Relaxed structures from a DFT study of gaseous Sc(allyl)3; name: tris(allyl)scandium

They can include metastable forms and fragments. An ion may have rearranged or come apart. Learned potentials proposed many of the starting structures.

The neutral form of Sc(allyl)3 (9 C, 15 H and 1 Sc atoms, singlet), relaxed in ωB97X-D3(BJ):
25
pbc="F F F"
Sc -0.015 0.048 -0.096
C 2.002 -0.195 -1.25
C 2.245 -0.844 -0.022
C 2.002 -0.267 1.216
H 2.149 -0.734 -2.189
H 2.173 0.891 -1.301
H 2.363 -1.935 -0.049
H 2.015 0.828 1.324
H 2.089 -0.843 2.139
C -1.543 -0.714 1.537
C -0.983 -1.881 1.005
C -0.895 -2.136 -0.365
H -1.498 -0.512 2.609
H -2.365 -0.231 0.99
H -0.344 -2.48 1.668
H -1.644 -1.693 -1.04
H -0.364 -3.011 -0.745
C -1.291 1.299 -1.673
C -1.346 2.056 -0.499
C -0.226 2.4 0.265
H -2.207 0.994 -2.184
H -0.385 1.342 -2.297
H -2.327 2.152 -0.014
H 0.734 2.553 -0.249
H -0.341 2.912 1.222

The cation of Sc(allyl)3 (9 C, 15 H and 1 Sc atoms, charge +1, doublet), relaxed in ωB97X-D3(BJ):
25
pbc="F F F"
Sc 0.091 0.206 0.056
C 2.19 0.432 -0.853
C 2.376 -0.514 0.16
C 1.846 -0.33 1.444
H 2.504 0.235 -1.88
H 2.149 1.496 -0.567
H 2.69 -1.526 -0.129
H 1.774 0.704 1.83
H 1.944 -1.102 2.211
C -0.657 -2.449 -0.329
C -1.713 -1.769 0.282
C -1.65 -1.239 1.574
H -0.745 -2.829 -1.352
H 0.251 -2.698 0.233
H -2.631 -1.614 -0.297
H -0.77 -1.408 2.21
H -2.504 -0.717 2.014
C -0.781 2.263 0.359
C -0.615 2.227 -1.045
C -1.044 1.148 -1.803
H -0.373 3.094 0.942
H -1.714 1.834 0.766
H 0.114 2.913 -1.496
H -1.931 0.587 -1.465
H -0.8 1.057 -2.863

The anion of Sc(allyl)3 (9 C, 15 H and 1 Sc atoms, charge -1, doublet), relaxed in ωB97X-D3(BJ):
25
pbc="F F F"
Sc -0.034 0.086 0.008
C 2.011 -0.377 -1.087
C 2.131 -0.779 0.274
C 1.993 0.105 1.361
H 2.107 -1.129 -1.877
H 2.354 0.632 -1.364
H 2.094 -1.856 0.485
H 2.284 1.158 1.254
H 1.99 -0.287 2.383
C -1.395 -1.028 1.613
C -0.907 -2.031 0.738
C -1.132 -2.043 -0.643
H -1.151 -1.068 2.678
H -2.344 -0.531 1.361
H -0.123 -2.695 1.128
H -2.025 -1.564 -1.062
H -0.625 -2.771 -1.282
C -1.359 1.326 -1.7
C -1.291 2.111 -0.545
C -0.133 2.548 0.113
H -2.323 0.982 -2.083
H -0.509 1.279 -2.393
H -2.228 2.201 0.029
H 0.812 2.631 -0.442
H -0.197 3.1 1.053

The neutral form of Sc(allyl)2 (6 C, 10 H and 1 Sc atoms, doublet), relaxed in ωB97X-D3(BJ):
17
pbc="F F F"
Sc 0.063 -0.367 0.217
C -1.921 -0.903 1.293
C -1.691 0.493 1.472
C -1.549 1.392 0.41
H -2.56 -1.201 0.446
H -2.029 -1.537 2.178
H -1.383 0.833 2.472
H -2.06 1.191 -0.542
H -1.294 2.439 0.593
C 2.252 -1.041 -0.144
C 1.714 -0.622 -1.395
C 1.2 0.658 -1.622
H 2.814 -0.29 0.437
H 2.643 -2.059 -0.051
H 1.48 -1.404 -2.134
H 1.599 1.511 -1.055
H 0.723 0.909 -2.574

The cation of Sc(allyl)2 (6 C, 10 H and 1 Sc atoms, charge +1, singlet), relaxed in ωB97X-D3(BJ):
17
pbc="F F F"
Sc 0.015 0.268 -0.141
C -0.746 1.699 1.489
C 0.499 1.284 1.969
C 0.889 -0.066 1.916
H -1.007 2.759 1.427
H -1.606 1.011 1.608
H 1.28 2.045 2.107
H 0.106 -0.83 2.089
H 1.898 -0.372 2.206
C 0.814 -0.32 -2.214
C -0.478 -0.852 -2.196
C -0.967 -1.542 -1.072
H 1.157 0.31 -3.039
H 1.614 -0.873 -1.684
H -1.204 -0.473 -2.928
H -0.254 -2.177 -0.512
H -2.009 -1.872 -1.024

The anion of Sc(allyl)2 (6 C, 10 H and 1 Sc atoms, charge -1, singlet), relaxed in ωB97X-D3(BJ):
17
pbc="F F F"
Sc 0.054 -0.311 0.183
C -2.048 -0.963 1.105
C -1.645 0.378 1.413
C -1.568 1.469 0.518
H -2.831 -1.122 0.35
H -2.092 -1.682 1.932
H -1.103 0.503 2.372
H -2.243 1.539 -0.344
H -1.186 2.43 0.879
C 2.363 -0.872 -0.02
C 1.688 -0.633 -1.263
C 1.21 0.608 -1.745
H 3.042 -0.101 0.373
H 2.706 -1.893 0.181
H 1.279 -1.533 -1.763
H 1.713 1.546 -1.48
H 0.66 0.636 -2.691
